Calculated properties

Formula  Symmetry  System  Theory  Result
ZrTi3Mn4Fe4  P-4m2  double counting: fixed, bands: pbesol, kelvin: 600  PBEsol+DMFT at 600 K with a fixed double counting, paramagnetic  paramagnetic DMFT band gap 0.0 eV; ratio of the DMFT effective mass to the band mass 2.02; DMFT-calculated electronic heat capacity coefficient per f.u. 103.8 mJ/(mol K²); largest long-time local moment (z component, paramagnetic DMFT) 0.99 μ_B; maximum root-mean-square z component of the instantaneous local moment in DMFT 2.30 μ_B
MnNb8O7  P4/mmm  double counting: following, bands: pbesol, kelvin: 600  PBEsol+DMFT at 600 K, paramagnetic  paramagnetic DMFT band gap 0.0 eV; ratio of the DMFT effective mass to the band mass 1.13; DMFT-calculated electronic heat capacity coefficient per f.u. 14.0 mJ/(mol K²); long-time local moment from DMFT 0.12 μ_B; equal-time local moment from DMFT 1.86 μ_B
BaFeNiP2  I-4m2  double counting: fixed, bands: pbesol, kelvin: 600  PBEsol+DMFT at 600 K with a fixed double counting, paramagnetic  paramagnetic DMFT band gap 0.0 eV; ratio of the DMFT effective mass to the band mass 1.86; DMFT-calculated electronic heat capacity coefficient per f.u. 22.6 mJ/(mol K²); largest long-time local moment (z component, paramagnetic DMFT) 0.91 μ_B; maximum root-mean-square z component of the instantaneous local moment in DMFT 1.94 μ_B
Fe2RuGe7  I4/mmm  double counting: fixed, bands: r2scan, kelvin: 600  r²SCAN+DMFT at 600 K with a fixed double counting, paramagnetic  paramagnetic DMFT band gap 0.0 eV; ratio of the DMFT effective mass to the band mass 1.22; DMFT-calculated electronic heat capacity coefficient per f.u. 16.8 mJ/(mol K²); largest long-time local moment (z component, paramagnetic DMFT) 0.26 μ_B; maximum root-mean-square z component of the instantaneous local moment in DMFT 1.69 μ_B
Ti6Sn2O  I4/mmm  -  r²SCAN+DMFT at 600 K with a fixed double counting, paramagnetic  paramagnetic DMFT band gap 0.0 eV; ratio of the DMFT effective mass to the band mass 1.38; equal-time local moment from DMFT 1.65 μ_B; long-time local moment from DMFT 0.32 μ_B
Nb2MnAl5  P4/nmm  double counting: fixed, bands: r2scan, kelvin: 600  r²SCAN+DMFT at 600 K with a fixed double counting, paramagnetic  paramagnetic DMFT band gap 0.0 eV; largest long-time local moment (z component, paramagnetic DMFT) 2.50 μ_B; maximum root-mean-square z component of the instantaneous local moment in DMFT 3.05 μ_B
Mn2AlC  P6_3/mmc  double counting: fixed, bands: pbesol, kelvin: 600  PBEsol+DMFT at 600 K with a fixed double counting, paramagnetic  paramagnetic DMFT band gap 0.0 eV; ratio of the DMFT effective mass to the band mass 3.85; DMFT-calculated electronic heat capacity coefficient per f.u. 103.9 mJ/(mol K²); long-time local moment from DMFT 1.53 μ_B; equal-time local moment from DMFT 2.39 μ_B
Mn3RuSi4  R3  double counting: fixed, bands: r2scan, kelvin: 600  r²SCAN+DMFT at 600 K with a fixed double counting, paramagnetic  paramagnetic DMFT band gap 0.0 eV; largest long-time local moment (z component, paramagnetic DMFT) 0.69 μ_B; maximum root-mean-square z component of the instantaneous local moment in DMFT 1.96 μ_B
Nb12Mn3Fe  Fm-3  double counting: fixed, bands: r2scan, kelvin: 600  r²SCAN+DMFT at 600 K with a fixed double counting, paramagnetic  paramagnetic DMFT band gap 0.0 eV; ratio of the DMFT effective mass to the band mass 1.33; DMFT-calculated electronic heat capacity coefficient per f.u. 44.0 mJ/(mol K²); largest long-time local moment (z component, paramagnetic DMFT) 0.83 μ_B; maximum root-mean-square z component of the instantaneous local moment in DMFT 2.30 μ_B
ScMoCrMn3  P6_3mc  u: 6.0, double counting: fixed, bands: r2scan, kelvin: 600  r²SCAN+DMFT at 600 K with U = 6 eV and a fixed double counting, paramagnetic  paramagnetic DMFT band gap 0.0 eV; largest long-time local moment (z component, paramagnetic DMFT) 0.92 μ_B; maximum root-mean-square z component of the instantaneous local moment in DMFT 2.30 μ_B
Mn2Fe5GaN8  I-4m2  double counting: fixed, bands: r2scan, kelvin: 600  r²SCAN+DMFT at 600 K with a fixed double counting, paramagnetic  paramagnetic DMFT band gap 0.0 eV; largest long-time local moment (z component, paramagnetic DMFT) 0.98 μ_B; maximum root-mean-square z component of the instantaneous local moment in DMFT 2.17 μ_B
HfTaFe4Sn2  P4/mmm  double counting: fixed, bands: r2scan, kelvin: 600  r²SCAN+DMFT at 600 K with a fixed double counting, paramagnetic  paramagnetic DMFT band gap 0.0 eV; largest long-time local moment (z component, paramagnetic DMFT) 0.57 μ_B; maximum root-mean-square z component of the instantaneous local moment in DMFT 1.73 μ_B
Ti2MnNiSi2  Pmn2_1  double counting: fixed, bands: pbesol, kelvin: 600  PBEsol+DMFT at 600 K with a fixed double counting, paramagnetic  paramagnetic DMFT band gap 0.0 eV; ratio of the DMFT effective mass to the band mass 1.95; DMFT-calculated electronic heat capacity coefficient per f.u. 26.0 mJ/(mol K²); long-time local moment from DMFT 1.23 μ_B; equal-time local moment from DMFT 2.29 μ_B
Co8AlSi4  R-3m  double counting: fixed, bands: pbesol, kelvin: 600  PBEsol+DMFT at 600 K with a fixed double counting, paramagnetic  paramagnetic DMFT band gap 0.0 eV; ratio of the DMFT effective mass to the band mass 2.22; DMFT-calculated electronic heat capacity coefficient per f.u. 128.1 mJ/(mol K²); largest long-time local moment (z component, paramagnetic DMFT) 1.00 μ_B; maximum root-mean-square z component of the instantaneous local moment in DMFT 1.62 μ_B
Y2Co3Al  R-3m  double counting: fixed, bands: r2scan, kelvin: 600  r²SCAN+DMFT at 600 K with a fixed double counting, paramagnetic  paramagnetic DMFT band gap 0.0 eV; ratio of the DMFT effective mass to the band mass 1.48; DMFT-calculated electronic heat capacity coefficient per f.u. 23.8 mJ/(mol K²); largest long-time local moment (z component, paramagnetic DMFT) 0.39 μ_B; maximum root-mean-square z component of the instantaneous local moment in DMFT 1.46 μ_B
TiWMn2  Fm-3m  double counting: fixed, bands: r2scan, kelvin: 600  r²SCAN+DMFT at 600 K with a fixed double counting, paramagnetic  paramagnetic DMFT band gap 0.0 eV; ratio of the DMFT effective mass to the band mass 1.13; DMFT-calculated electronic heat capacity coefficient per f.u. 2.9 mJ/(mol K²); largest long-time local moment (z component, paramagnetic DMFT) 0.04 μ_B; maximum root-mean-square z component of the instantaneous local moment in DMFT 1.70 μ_B